Simulation summary

Within r2SCAN+rVV10, orthorhombic MgY<sub>2</sub>Po<sub>4</sub> (Pnma) is found to have an incompressibility of 38 GPa. Within r2SCAN+rVV10, the (110) facet of chalcopyrite CuBSe<sub>2</sub> is found to have a semilocal ionisation potential IP = E<sub>vac</sub> − E<sub>V</sub> of 4.90 eV and a semilocal EA of 3.25 eV. tetragonal BiMgRb (P4/nmm) was studied in HSE06 with spin-orbit coupling, where its HSE06 direct–fundamental gap difference including SOC equals 0.06 eV and its SOC-induced band gap narrowing (HSE06) equals 0.62 eV. Within r2SCAN+U, the (101) facet of tetragonal NiSb<sub>2</sub>O<sub>6</sub> (P4<sub>2</sub>/mnm) is found to have a surface energy per unit area of 1.59 J/m2.